According to r²SCAN+rVV10, P_Se (site 2 of 6) in Cd2MgSe3 (Cm, monoclinic) (1 in 12) (remark: doubtful: it includes the strain energy of another functional's geometry) has a ΔE_sub of 2.47 eV.